DFT results

[PBEsol + Boltzmann transport with a constant mean free path] LaPtSi2 (Cmcm), r2SCAN structure, axes c < a < b (remark: the same calculation in r2SCAN missed its lab check; so anisotropic that a polycrystal's value can lie far from the mean): ordinary Hall effect (OHE) coefficient in a weak a-axis magnetic field at 295 K (negative for electrons) = 4.43 ×10⁻¹⁰ m³/C, ordinary low-field Hall coefficient RH for B ∥ b at 295 K (negative for electrons) = 2.42 ×10⁻¹⁰ m³/C, ordinary Hall coefficient R0 in the low-field limit (T = 295 K, H ∥ c, negative for electrons) = 4.70 ×10⁻¹⁰ m³/C, ordinary RH at 295 K (low-field limit, directional average, negative if electron-like) = 3.85 ×10⁻¹⁰ m³/C
[r2SCAN+SOC + Boltzmann transport with a constant relaxation time] Mo3Ir (Pm-3n), r2SCAN structure (remark: the same calculation in r2SCAN missed its lab check on Hall coefficients for a constant mean free path; the lattice has imaginary phonons at 295 K in one or more functionals; the mean Hall coefficient's sign depends on the scattering that is assumed): ordinary RH (295 K, B → 0) = -1.13 ×10⁻¹⁰ m³/C
[r2SCAN + Boltzmann transport with a constant relaxation time] LaIr4B4 (P42/n), r2SCAN structure (remark: this method missed its lab check on Hall coefficients for a constant mean free path; so anisotropic that a polycrystal's value can lie far from the mean): ordinary Hall effect (OHE) coefficient in a weak a-axis magnetic field at 295 K (negative for electrons) = 3.77 ×10⁻¹⁰ m³/C, ordinary Hall coefficient R0 in the low-field limit (T = 295 K, H ∥ c, negative for electrons) = -27.9 ×10⁻¹⁰ m³/C, ordinary RH at 295 K (low-field limit, directional average, negative if electron-like) = -6.79 ×10⁻¹⁰ m³/C
[PBEsol + Boltzmann transport with a constant mean free path] Ba-Mg-Pb compound BaMg₂Pb₂ (P4/nmm, no. 129), r2SCAN-relaxed structure (remark: the same calculation in r2SCAN missed its lab check; the mean Hall coefficient's sign depends on the scattering that is assumed; so anisotropic that a polycrystal's value can lie far from the mean): ordinary Hall effect (OHE) coefficient in a weak a-axis magnetic field at 295 K (negative for electrons) = 11.2 ×10⁻¹⁰ m³/C, ordinary Hall coefficient R0 in the low-field limit (T = 295 K, H ∥ c, negative for electrons) = 3.71 ×10⁻¹⁰ m³/C, ordinary RH at 295 K (low-field limit, directional average, negative if electron-like) = 8.69 ×10⁻¹⁰ m³/C
[HSE06 + Boltzmann transport with a constant relaxation time] barium platinum germanide (BaPtGe₃) (I4mm, no. 107), r2SCAN-relaxed structure (remark: the same calculation in r2SCAN missed its lab check on Hall coefficients for a constant mean free path; a component's sign depends on the scattering that is assumed): ordinary Hall effect (OHE) coefficient in a weak a-axis magnetic field at 295 K (negative for electrons) = 2.69 ×10⁻¹⁰ m³/C, ordinary Hall coefficient R0 in the low-field limit (T = 295 K, H ∥ c, negative for electrons) = 5.66 ×10⁻¹⁰ m³/C, ordinary RH at 295 K (low-field limit, directional average, negative if electron-like) = 3.68 ×10⁻¹⁰ m³/C
[r2SCAN+SOC + Boltzmann transport with a constant mean free path] B2 YMg (Pm-3m), r2SCAN structure (remark: the same calculation in r2SCAN missed its lab check; the mean Hall coefficient's sign depends on the scattering that is assumed): ordinary RH (295 K, B → 0) = 1.71 ×10⁻¹⁰ m³/C
[r2SCAN + Boltzmann transport with a constant mean free path] Lu-Cu-In compound Lu₂Cu₂In (P4/mbm, no. 127), r2SCAN-relaxed structure (remark: this method missed its lab check; so anisotropic that a polycrystal's value can lie far from the mean): ordinary Hall effect (OHE) coefficient in a weak a-axis magnetic field at 295 K (negative for electrons) = 1.91 ×10⁻¹⁰ m³/C, ordinary Hall coefficient R0 in the low-field limit (T = 295 K, H ∥ c, negative for electrons) = 0.772 ×10⁻¹⁰ m³/C, ordinary RH at 295 K (low-field limit, directional average, negative if electron-like) = 1.53 ×10⁻¹⁰ m³/C
[HSE06 + Boltzmann transport with a constant mean free path] Ta-Be compound Ta₃Be₂ (P4/mbm, no. 127), r2SCAN-relaxed structure (remark: the same calculation in r2SCAN missed its lab check): ordinary Hall effect (OHE) coefficient in a weak a-axis magnetic field at 295 K (negative for electrons) = 0.771 ×10⁻¹⁰ m³/C, ordinary Hall coefficient R0 in the low-field limit (T = 295 K, H ∥ c, negative for electrons) = 2.25 ×10⁻¹⁰ m³/C, ordinary RH at 295 K (low-field limit, directional average, negative if electron-like) = 1.26 ×10⁻¹⁰ m³/C
[r2SCAN + Boltzmann transport with a constant mean free path] scandium nickel carbide (Sc₃NiC₄) (Immm, no. 71), crystal structure from r²SCAN, cell edges a, b, c in order of increasing length (remark: this method missed its lab check; the mean Hall coefficient's sign depends on the scattering that is assumed; the bands' parts of the mean Hall coefficient nearly cancel, so unequal scattering could change even its sign; so anisotropic that a polycrystal's value can lie far from the mean): ordinary Hall effect (OHE) coefficient in a weak a-axis magnetic field at 295 K (negative for electrons) = -5.46 ×10⁻¹⁰ m³/C, ordinary low-field Hall coefficient RH for B ∥ b at 295 K (negative for electrons) = 0.104 ×10⁻¹⁰ m³/C, ordinary Hall coefficient R0 in the low-field limit (T = 295 K, H ∥ c, negative for electrons) = 3.41 ×10⁻¹⁰ m³/C, ordinary RH at 295 K (low-field limit, directional average, negative if electron-like) = -0.651 ×10⁻¹⁰ m³/C
[r2SCAN+SOC + Boltzmann transport with a constant relaxation time] Ta5Ni4P4 (I4/m), r2SCAN structure (remark: the same calculation in r2SCAN missed its lab check on Hall coefficients for a constant mean free path): ordinary Hall effect (OHE) coefficient in a weak a-axis magnetic field at 295 K (negative for electrons) = 1.85 ×10⁻¹⁰ m³/C, ordinary Hall coefficient R0 in the low-field limit (T = 295 K, H ∥ c, negative for electrons) = -1.20 ×10⁻¹⁰ m³/C, ordinary RH at 295 K (low-field limit, directional average, negative if electron-like) = 0.831 ×10⁻¹⁰ m³/C
[r2SCAN + Boltzmann transport with a constant relaxation time] barium silver arsenide (BaAg₂As₂) (I4/mmm, no. 139), r2SCAN-relaxed structure (remark: this method missed its lab check on Hall coefficients for a constant mean free path; the mean Hall coefficient's sign depends on the scattering that is assumed): ordinary Hall effect (OHE) coefficient in a weak a-axis magnetic field at 295 K (negative for electrons) = 13.1 ×10⁻¹⁰ m³/C, ordinary Hall coefficient R0 in the low-field limit (T = 295 K, H ∥ c, negative for electrons) = 1.52 ×10⁻¹⁰ m³/C, ordinary RH at 295 K (low-field limit, directional average, negative if electron-like) = 9.27 ×10⁻¹⁰ m³/C
[LAK + Boltzmann transport with a constant mean free path] A15 Nb₃Ir, r2SCAN-relaxed structure (remark: the same calculation in r2SCAN missed its lab check; the mean Hall coefficient's sign depends on the scattering that is assumed): ordinary RH (295 K, B → 0) = -0.248 ×10⁻¹⁰ m³/C
[PBEsol + Boltzmann transport with a constant relaxation time] yttrium iridium silicide (YIrSi) (Pnma, no. 62), structure optimized with r2SCAN, axes chosen so that c > a > b (remark: the same calculation in r2SCAN missed its lab check on Hall coefficients for a constant mean free path; the mean Hall coefficient's sign depends on the scattering that is assumed): ordinary Hall effect (OHE) coefficient in a weak a-axis magnetic field at 295 K (negative for electrons) = 1.80 ×10⁻¹⁰ m³/C, ordinary low-field Hall coefficient RH for B ∥ b at 295 K (negative for electrons) = 0.842 ×10⁻¹⁰ m³/C, ordinary Hall coefficient R0 in the low-field limit (T = 295 K, H ∥ c, negative for electrons) = -2.57 ×10⁻¹⁰ m³/C, ordinary RH at 295 K (low-field limit, directional average, negative if electron-like) = 0.025 ×10⁻¹⁰ m³/C
[r2SCAN+SOC + Boltzmann transport with a constant mean free path] costibite CoSbS (Pmn2₁, no. 31), crystal structure from r²SCAN, cell edges a, b, c in order of increasing length (remark: the same calculation in r2SCAN missed its lab check; its Fermi surface is small, so slight doping could change this greatly; it has a gap, or nearly one, in some functional, so may be no metal; a component's sign depends on the scattering that is assumed): ordinary Hall effect (OHE) coefficient in a weak a-axis magnetic field at 295 K (negative for electrons) = -81.3 ×10⁻¹⁰ m³/C, ordinary low-field Hall coefficient RH for B ∥ b at 295 K (negative for electrons) = 198 ×10⁻¹⁰ m³/C, ordinary Hall coefficient R0 in the low-field limit (T = 295 K, H ∥ c, negative for electrons) = 157 ×10⁻¹⁰ m³/C, ordinary RH at 295 K (low-field limit, directional average, negative if electron-like) = 91.2 ×10⁻¹⁰ m³/C
[r2SCAN+SOC + Boltzmann transport with a constant relaxation time] Sr-Mg-Pd compound SrMg₂Pd (Cmcm, no. 63), r2SCAN cell and atomic positions, with b > c > a (remark: the same calculation in r2SCAN missed its lab check on Hall coefficients for a constant mean free path; a component's sign depends on the scattering that is assumed; so anisotropic that a polycrystal's value can lie far from the mean): ordinary Hall effect (OHE) coefficient in a weak a-axis magnetic field at 295 K (negative for electrons) = -1.73 ×10⁻¹⁰ m³/C, ordinary low-field Hall coefficient RH for B ∥ b at 295 K (negative for electrons) = 0.787 ×10⁻¹⁰ m³/C, ordinary Hall coefficient R0 in the low-field limit (T = 295 K, H ∥ c, negative for electrons) = 1.00 ×10⁻¹⁰ m³/C, ordinary RH at 295 K (low-field limit, directional average, negative if electron-like) = 0.020 ×10⁻¹⁰ m³/C
[PBEsol + Boltzmann transport with a constant relaxation time] Lu-Co-Ga compound Lu₂CoGa₈ (P4/mmm, no. 123), r2SCAN-relaxed structure (remark: the same calculation in r2SCAN missed its lab check on Hall coefficients for a constant mean free path; so anisotropic that a polycrystal's value can lie far from the mean): ordinary Hall effect (OHE) coefficient in a weak a-axis magnetic field at 295 K (negative for electrons) = -1.30 ×10⁻¹⁰ m³/C, ordinary Hall coefficient R0 in the low-field limit (T = 295 K, H ∥ c, negative for electrons) = -3.28 ×10⁻¹⁰ m³/C, ordinary RH at 295 K (low-field limit, directional average, negative if electron-like) = -1.96 ×10⁻¹⁰ m³/C
[PBEsol + Boltzmann transport with a constant mean free path] barium nickel phosphide (BaNi₂P₄) (I4/mmm, no. 139), r2SCAN-relaxed structure (remark: the same calculation in r2SCAN missed its lab check): ordinary Hall effect (OHE) coefficient in a weak a-axis magnetic field at 295 K (negative for electrons) = 3.66 ×10⁻¹⁰ m³/C, ordinary Hall coefficient R0 in the low-field limit (T = 295 K, H ∥ c, negative for electrons) = 4.79 ×10⁻¹⁰ m³/C, ordinary RH at 295 K (low-field limit, directional average, negative if electron-like) = 4.04 ×10⁻¹⁰ m³/C
[PBEsol + Boltzmann transport with a constant relaxation time] tin phosphide (Sn₄P₃) (R3̄m, no. 166), r2SCAN-relaxed structure (remark: the same calculation in r2SCAN missed its lab check on Hall coefficients for a constant mean free path; the mean Hall coefficient's sign depends on the scattering that is assumed): ordinary Hall effect (OHE) coefficient in a weak a-axis magnetic field at 295 K (negative for electrons) = -2.13 ×10⁻¹⁰ m³/C, ordinary Hall coefficient R0 in the low-field limit (T = 295 K, H ∥ c, negative for electrons) = -3.50 ×10⁻¹⁰ m³/C, ordinary RH at 295 K (low-field limit, directional average, negative if electron-like) = -2.58 ×10⁻¹⁰ m³/C
[HSE06 + Boltzmann transport with a constant relaxation time] Zr2TlC (P63/mmc), r2SCAN structure (remark: the same calculation in r2SCAN missed its lab check on Hall coefficients for a constant mean free path; so anisotropic that a polycrystal's value can lie far from the mean): ordinary Hall effect (OHE) coefficient in a weak a-axis magnetic field at 295 K (negative for electrons) = 4.42 ×10⁻¹⁰ m³/C, ordinary Hall coefficient R0 in the low-field limit (T = 295 K, H ∥ c, negative for electrons) = 2.96 ×10⁻¹⁰ m³/C, ordinary RH at 295 K (low-field limit, directional average, negative if electron-like) = 3.93 ×10⁻¹⁰ m³/C
[PBEsol + Boltzmann transport with a constant relaxation time] LaCuSb2 (P4/nmm), r2SCAN structure (remark: the same calculation in r2SCAN missed its lab check on Hall coefficients for a constant mean free path; without dispersion, so weakly bound layers or chains may lie too far apart; the mean Hall coefficient's sign depends on the scattering that is assumed; so anisotropic that a polycrystal's value can lie far from the mean): ordinary Hall effect (OHE) coefficient in a weak a-axis magnetic field at 295 K (negative for electrons) = -3.58 ×10⁻¹⁰ m³/C, ordinary Hall coefficient R0 in the low-field limit (T = 295 K, H ∥ c, negative for electrons) = 1.08 ×10⁻¹⁰ m³/C, ordinary RH at 295 K (low-field limit, directional average, negative if electron-like) = -2.03 ×10⁻¹⁰ m³/C
[r2SCAN + Boltzmann transport with a constant relaxation time] Sr-Pd compound Sr₂Pd (Pnma, no. 62), structure optimized with r2SCAN, axes chosen so that c > a > b (remark: this method missed its lab check on Hall coefficients for a constant mean free path): ordinary Hall effect (OHE) coefficient in a weak a-axis magnetic field at 295 K (negative for electrons) = -4.45 ×10⁻¹⁰ m³/C, ordinary low-field Hall coefficient RH for B ∥ b at 295 K (negative for electrons) = -5.26 ×10⁻¹⁰ m³/C, ordinary Hall coefficient R0 in the low-field limit (T = 295 K, H ∥ c, negative for electrons) = -14.8 ×10⁻¹⁰ m³/C, ordinary RH at 295 K (low-field limit, directional average, negative if electron-like) = -8.17 ×10⁻¹⁰ m³/C
[r2SCAN+SOC + Boltzmann transport with a constant mean free path] SrAu2Si2 (I4/mmm), r2SCAN structure (remark: the same calculation in r2SCAN missed its lab check): ordinary Hall effect (OHE) coefficient in a weak a-axis magnetic field at 295 K (negative for electrons) = 0.460 ×10⁻¹⁰ m³/C, ordinary Hall coefficient R0 in the low-field limit (T = 295 K, H ∥ c, negative for electrons) = -1.44 ×10⁻¹⁰ m³/C, ordinary RH at 295 K (low-field limit, directional average, negative if electron-like) = -0.171 ×10⁻¹⁰ m³/C
[HSE06 + Boltzmann transport with a constant mean free path] tantalum silicide (Ta₂Si) (I4/mcm, no. 140), r2SCAN-relaxed structure (remark: the same calculation in r2SCAN missed its lab check): ordinary Hall effect (OHE) coefficient in a weak a-axis magnetic field at 295 K (negative for electrons) = 0.555 ×10⁻¹⁰ m³/C, ordinary Hall coefficient R0 in the low-field limit (T = 295 K, H ∥ c, negative for electrons) = -4.36 ×10⁻¹⁰ m³/C, ordinary RH at 295 K (low-field limit, directional average, negative if electron-like) = -1.08 ×10⁻¹⁰ m³/C
[r2SCAN + Boltzmann transport with a constant mean free path] lutetium copper silicide (Lu₃Cu₄Si₄) (Immm, no. 71), crystal structure from r²SCAN, cell edges a, b, c in order of increasing length (remark: this method missed its lab check; a component's sign depends on the scattering that is assumed; so anisotropic that a polycrystal's value can lie far from the mean): ordinary Hall effect (OHE) coefficient in a weak a-axis magnetic field at 295 K (negative for electrons) = 6.36 ×10⁻¹⁰ m³/C, ordinary low-field Hall coefficient RH for B ∥ b at 295 K (negative for electrons) = 3.28 ×10⁻¹⁰ m³/C, ordinary Hall coefficient R0 in the low-field limit (T = 295 K, H ∥ c, negative for electrons) = 11.9 ×10⁻¹⁰ m³/C, ordinary RH at 295 K (low-field limit, directional average, negative if electron-like) = 7.17 ×10⁻¹⁰ m³/C